The (010) surface of Mn2CuAl3 [Cmmm] was studied in DFT-r2SCAN, where its γ_surf equals 1.7 J/m².
Within DFT-r2SCAN, the (210) orthorhombic Zr2S surface [#58] is found to have a γ_surf of 1.5 J/m².
the (0001) hexagonal ZnKP surface [#194] was studied in DFT-r2SCAN (remark: may be polar), where its γ_surf equals 0.9 J/m².
Within r2SCAN+U, the (011) surface of NiC2O4 [P21/c] is found to have a γ_surf of 0.3 J/m².
Within DFT-r2SCAN, the (01-18) 9R Li surface [#166] is found to have a γ_surf of 0.5 J/m².
the (110) tetragonal Ga5Mn2 surface [#127] was studied in DFT-r2SCAN, where its γ_surf equals 1.1 J/m².
the (101) monoclinic ordered CsTe0.5Se1.5 surface [#14] was studied in r2SCAN+rVV10, where its γ_surf equals 0.2 J/m².
Within DFT-r2SCAN, the (121) orthorhombic Ni3Ca2Si5 surface [#72] (spin-restricted) is found to have a γ_surf of 1.4 J/m².
The (131) surface of TlEr3Te2 [C2/m] was studied in r2SCAN+rVV10, where its γ_surf equals 0.8 J/m².
the (11-20) rhombohedral Bi6TeO12 surface [#148] was studied in r2SCAN+rVV10, where its γ_surf equals 0.4 J/m².
Within DFT-r2SCAN, the (21-31) rhombohedral IrSc6O12 surface [#148] is found to have a γ_surf of 1.2 J/m².
Within DFT-r2SCAN, the (10-12) TiP-type ZrAs surface is found to have a γ_surf of 1.4 J/m².
Within r2SCAN+rVV10, the (100) surface of Ba5OS4 [I4] is found to have a γ_surf of 0.6 J/m².
Within DFT-r2SCAN, the (001) tetragonal Pd9Mn2Ta surface [#139] is found to have a γ_surf of 1.5 J/m².
Within DFT-r2SCAN, the (110) orthorhombic Nb3AlO9 surface [#26] is found to have a γ_surf of 0.9 J/m².
the (100) cubic GaSc3O surface [#221] was studied in DFT-r2SCAN, where its γ_surf equals 1.2 J/m².
the (131) orthorhombic Rb6Si10O23 surface [#38] was studied in DFT-r2SCAN (remark: perhaps lowered by a distortion), where its γ_surf equals 1.1 J/m².
Within DFT-r2SCAN, the (100) surface of Ba3O2Br [P21/m] is found to have a γ_surf of 0.2 J/m².
The (01-15) surface of Bi8Se3 [R-3m] was studied in r2SCAN+rVV10, where its γ_surf equals 0.5 J/m².
the (10-13) hexagonal MgSc2O surface [#194] was studied in DFT-r2SCAN, where its γ_surf equals 1.1 J/m².
Within r2SCAN+rVV10, the (331) surface of Cs2HgTe [Fm-3m] (remark: perhaps lowered by a distortion) is found to have a γ_surf of 0.3 J/m².
the (0001) hexagonal Nb4H3Se2S6 surface [#187] was studied in r2SCAN+rVV10, where its γ_surf equals 0.2 J/m².
Within DFT-r2SCAN, the (061) orthorhombic Cd4BaGe2 surface [#65] (remark: perhaps lowered by a distortion) is found to have a γ_surf of 0.6 J/m².
the (100) tetragonal Ca2Ga2SiO8H2 surface [#121] was studied in r2SCAN+rVV10, where its γ_surf equals 1.1 J/m².
the (001) tetragonal SnMg2GeP4 surface [#82] was studied in r2SCAN+rVV10 (remark: may be polar), where its γ_surf equals 1.0 J/m².
The (110) surface of Sc4O4SeS2 [Pc] was studied in DFT-r2SCAN (remark: may be polar), where its γ_surf equals 0.9 J/m².
Within r2SCAN+rVV10, the (111) orthorhombic RhCaAs2 surface [#63] is found to have a γ_surf of 1.0 J/m².
Within DFT-r2SCAN, the (101) surface of TaW7 [P4/mmm] is found to have a γ_surf of 3.9 J/m².
The (10-12) surface of RhPd2Be3 [P-3m1] was studied in DFT-r2SCAN, where its γ_surf equals 2.2 J/m².
Within r2SCAN+rVV10, the (10-10) surface of Dy2Sc [P63/mmc] is found to have a γ_surf of 1.3 J/m².
the (100) monoclinic In2ZnCu2S5 surface [#8] was studied in r2SCAN+rVV10 (remark: may be polar), where its γ_surf equals 0.8 J/m².
Within DFT-r2SCAN, the (02-21) rhombohedral InPd3Sr2 surface [#166] is found to have a γ_surf of 0.9 J/m².